DFT (r2SCAN) run on Al6Fe5Mn (space group Cmmm) finished: spin polarisation of the current, negative for the minority spin = -4 %, lowest plasma frequency of any direction = 2.64 eV, highest plasma frequency of any direction = 3.01 eV, resistivity times mean free path = 21.8 10⁻¹⁶ Ω m², resistivity times mean free path, along the best axis = 19.4 10⁻¹⁶ Ω m², resistivity times mean free path, along the worst axis = 24.4 10⁻¹⁶ Ω m²
DFT (r2SCAN) run on AlMnZr (space group Cmcm) finished: spin polarisation of the current, negative for the minority spin = -20 %, lowest plasma frequency of any direction = 2.52 eV, highest plasma frequency of any direction = 2.73 eV, resistivity times mean free path = 18.9 10⁻¹⁶ Ω m², resistivity times mean free path, along the best axis = 17.9 10⁻¹⁶ Ω m², resistivity times mean free path, along the worst axis = 19.5 10⁻¹⁶ Ω m²
DFT (r2SCAN) run on Ir6MnW (space group P-6m2) finished: spin polarisation of the current, negative for the minority spin = 0.00 %, lowest plasma frequency of any direction = 3.29 eV, highest plasma frequency of any direction = 4.46 eV, resistivity times mean free path = 15.2 10⁻¹⁶ Ω m², resistivity times mean free path, along the best axis = 10.5 10⁻¹⁶ Ω m², resistivity times mean free path, along the worst axis = 19.6 10⁻¹⁶ Ω m²
DFT (r2SCAN) run on WRu2Ir (space group Ama2) finished: spin polarisation of the current, negative for the minority spin = 0.00 %, lowest plasma frequency of any direction = 4.49 eV, highest plasma frequency of any direction = 4.81 eV, resistivity times mean free path = 11.2 10⁻¹⁶ Ω m², resistivity times mean free path, along the best axis = 10.8 10⁻¹⁶ Ω m², resistivity times mean free path, along the worst axis = 11.9 10⁻¹⁶ Ω m²
DFT (r2SCAN) run on D019 WIr3 (space group P63/mmc) finished: spin polarisation of the current, negative for the minority spin = 0.00 %, lowest plasma frequency of any direction = 4.84 eV, highest plasma frequency of any direction = 5.26 eV, resistivity times mean free path = 10.7 10⁻¹⁶ Ω m², resistivity times mean free path, along the best axis = 9.4 10⁻¹⁶ Ω m², resistivity times mean free path, along the worst axis = 11.4 10⁻¹⁶ Ω m²
DFT (r2SCAN) run on Ir3Mn (space group P63/mmc) finished: spin polarisation of the current, negative for the minority spin = 0.00 %, lowest plasma frequency of any direction = 2.74 eV, highest plasma frequency of any direction = 3.74 eV, resistivity times mean free path = 13.2 10⁻¹⁶ Ω m², resistivity times mean free path, along the best axis = 9.0 10⁻¹⁶ Ω m², resistivity times mean free path, along the worst axis = 17.1 10⁻¹⁶ Ω m²
DFT (r2SCAN) run on Al3PtTa2 (space group P63/mmc) finished: spin polarisation of the current, negative for the minority spin = 0.00 %, lowest plasma frequency of any direction = 2.51 eV, highest plasma frequency of any direction = 3.90 eV, resistivity times mean free path = 25.5 10⁻¹⁶ Ω m², resistivity times mean free path, along the best axis = 16.1 10⁻¹⁶ Ω m², resistivity times mean free path, along the worst axis = 36.0 10⁻¹⁶ Ω m²
DFT (r2SCAN) run on HfMoSi (space group Pnma) finished: spin polarisation of the current, negative for the minority spin = 0.00 %, lowest plasma frequency of any direction = 2.77 eV, highest plasma frequency of any direction = 3.22 eV, resistivity times mean free path = 22.0 10⁻¹⁶ Ω m², resistivity times mean free path, along the best axis = 20.2 10⁻¹⁶ Ω m², resistivity times mean free path, along the worst axis = 24.5 10⁻¹⁶ Ω m²
DFT (r2SCAN) run on AuCu3-type Al3U finished: spin polarisation of the current, negative for the minority spin = 0.00 %, lowest plasma frequency of any direction = 4.83 eV, highest plasma frequency of any direction = 4.83 eV, resistivity times mean free path = 13.7 10⁻¹⁶ Ω m², resistivity times mean free path, along the best axis = 13.7 10⁻¹⁶ Ω m², resistivity times mean free path, along the worst axis = 13.7 10⁻¹⁶ Ω m²
DFT (r2SCAN) run on AlFeNb (space group Imma) finished: spin polarisation of the current, negative for the minority spin = 0.00 %, lowest plasma frequency of any direction = 1.84 eV, highest plasma frequency of any direction = 2.18 eV, resistivity times mean free path = 26.0 10⁻¹⁶ Ω m², resistivity times mean free path, along the best axis = 23.4 10⁻¹⁶ Ω m², resistivity times mean free path, along the worst axis = 30.4 10⁻¹⁶ Ω m²
DFT (r2SCAN) run on HfCo2Si2 (space group I4/mmm) finished: spin polarisation of the current, negative for the minority spin = 0.00 %, lowest plasma frequency of any direction = 3.77 eV, highest plasma frequency of any direction = 5.68 eV, resistivity times mean free path = 12.8 10⁻¹⁶ Ω m², resistivity times mean free path, along the best axis = 8.5 10⁻¹⁶ Ω m², resistivity times mean free path, along the worst axis = 17.2 10⁻¹⁶ Ω m²
DFT (r2SCAN) run on B33 ZrNi (space group Cmcm) finished: spin polarisation of the current, negative for the minority spin = 0.00 %, lowest plasma frequency of any direction = 3.30 eV, highest plasma frequency of any direction = 4.18 eV, resistivity times mean free path = 16.0 10⁻¹⁶ Ω m², resistivity times mean free path, along the best axis = 12.5 10⁻¹⁶ Ω m², resistivity times mean free path, along the worst axis = 20.0 10⁻¹⁶ Ω m²
DFT (r2SCAN) run on Ni2VTa3 (space group Fmm2) finished: spin polarisation of the current, negative for the minority spin = 0.00 %, lowest plasma frequency of any direction = 2.33 eV, highest plasma frequency of any direction = 3.48 eV, resistivity times mean free path = 14.0 10⁻¹⁶ Ω m², resistivity times mean free path, along the best axis = 10.0 10⁻¹⁶ Ω m², resistivity times mean free path, along the worst axis = 20.7 10⁻¹⁶ Ω m²
DFT (r2SCAN) run on NiSc (space group Pm-3m) finished: spin polarisation of the current, negative for the minority spin = 0.00 %, lowest plasma frequency of any direction = 6.58 eV, highest plasma frequency of any direction = 6.58 eV, resistivity times mean free path = 7.2 10⁻¹⁶ Ω m², resistivity times mean free path, along the best axis = 7.2 10⁻¹⁶ Ω m², resistivity times mean free path, along the worst axis = 7.2 10⁻¹⁶ Ω m²
DFT (r2SCAN) run on Al13Fe3 (space group R3c) finished: spin polarisation of the current, negative for the minority spin = 0.00 %, lowest plasma frequency of any direction = 1.67 eV, highest plasma frequency of any direction = 2.40 eV, resistivity times mean free path = 32.7 10⁻¹⁶ Ω m², resistivity times mean free path, along the best axis = 22.2 10⁻¹⁶ Ω m², resistivity times mean free path, along the worst axis = 42.9 10⁻¹⁶ Ω m²